Calculated properties

With HSE03, we obtain for a substitutional nickel impurity at the manganese site in Li<sub>3</sub>MnO<sub>2</sub>F<sub>2</sub> in #65 (1 in 4) a calculated gap between filled and empty levels of 2.552 eV, a net spin moment of the cell of 3 μB and a largest spin moment on one atom of 3.710 μB. Calculations on a neutral Ti vacancy (next to 4 Ni, 2 Pt, 5 Si and 4 Ti) in Ti2PtNiSi2 in Pmc21 (24-atom cell) with PBE yield a calculated gap between filled and empty levels of 0.000 eV. Calculations on Ba<sub>2</sub>AlSbO<sub>6</sub> in #123 with PBE yield a calculated gap between filled and empty levels of 0.167 eV. With LDA, we obtain for As substituting for Se (site 3 of 3) in TiSn2Se6 in P-3m1 (1 in 24) (remark: doubtful: the moment doesn't fit the electron count, so bands are partly filled on this k-mesh) a calculated gap between filled and empty levels of 0.000 eV. Calculations on a substitutional vanadium impurity at the germanium site (site 2 of 3) in Ge<sub>3</sub>Si<sub>3</sub>N<sub>8</sub> in #9 (1 in 6) with HSE06 yield a calculated gap between filled and empty levels of 2.354 eV and a largest spin moment on one atom of 0.967 μB. With AM05, we obtain for a substitutional selenium impurity at the tellurium site in molybdenum indium telluride Mo<sub>3</sub>InTe<sub>3</sub> in #176 (16.7% Se) a calculated gap between filled and empty levels of 0.000 eV. With r2SCAN, we obtain for a substitutional antimony impurity at the germanium site (site 4 of 4) in SnSi<sub>5</sub>Ge<sub>6</sub> in #25 (1 in 12) a calculated gap between filled and empty levels of 0.000 eV. Calculations on a substitutional arsenic impurity at the sulfur site in manganese sulfide MnS in #166 (1 in 14) with PBEsol yield a calculated gap between filled and empty levels of 0.000 eV. With vdW-DF2, we obtain for a neutral S vacancy in Mo2SSe2Te in P3m1 (24-atom cell) a calculated gap between filled and empty levels of 0.000 eV. Calculations on neutral antisite silicon on the tungsten sublattice in tungsten molybdenum silicide W<sub>2</sub>MoSi<sub>6</sub> in #21 (36-atom cell) with MS2 yield a calculated gap between filled and empty levels of 0.000 eV. With HSE06, we obtain for Mn substituting for Si in Ge7Si in P3m1 (1 in 4) a calculated gap between filled and empty levels of 0.000 eV, a net spin moment of the cell of 3 μB and a largest spin moment on one atom of 3.866 μB. Calculations on Ge<sub>3</sub>Si in #115 with PBE yield a calculated gap between filled and empty levels of 0.175 eV. With r2SCAN+D4, we obtain for a substitutional tellurium impurity at the bismuth site in Ga<sub>2</sub>SbBi in #122 (1 in 8) a calculated gap between filled and empty levels of 0.000 eV. Calculations on B<sub>2</sub>NP in #8 with PBEsol yield a calculated gap between filled and empty levels of 0.086 eV. Measurements on undoped ZnS0.5Te0.5 (alloy) find a band gap of 2.36 eV. Calculations on a substitutional selenium impurity at the sulfur site in Zn<sub>2</sub>STe in #160 (1 in 7) with LDA yield a calculated gap between filled and empty levels of 0.151 eV and a calculated widest gap near the Fermi level of 0.320 eV. With HSE06, we obtain for a substitutional antimony impurity at the sulfur site in a sheet of Ge<sub>4</sub>Se<sub>3</sub>S (1 in 4) (remark: doubtful: the step to a band edge, which was taken from another method's bands, may not hold here) a calculated gap between filled and empty levels of 0.000 eV. With PBEsol, we obtain for a substitutional indium impurity at the cadmium site in cadmium arsenide CdAs<sub>2</sub> in #98 (1 in 8) a calculated gap between filled and empty levels of 0.000 eV. Calculations on BiSb<sub>3</sub>SeTe<sub>5</sub> in #8 with optB88-vdW yield a calculated gap between filled and empty levels of 0.147 eV. With PW91, we obtain for neutral interstitial aluminum in gallium aluminum antimonide GaAl<sub>6</sub>Sb<sub>7</sub> in #119 (28-atom cell) a calculated gap between filled and empty levels of 0.000 eV. With PBEsol, we obtain for neutral antisite tellurium on the sulfur sublattice in Sn<sub>3</sub>STe<sub>2</sub> in #164 (24-atom cell) a calculated gap between filled and empty levels of 0.000 eV. Calculations on a substitutional indium impurity at the zinc site (site 5 of 6) in Zn<sub>6</sub>S<sub>5</sub>Te in #8 (1 in 12) with HSEsol yield a calculated gap between filled and empty levels of 0.000 eV. Calculations on the indium antimonide InSb with mBJ yield a calculated gap between filled and empty levels of 0.073 eV.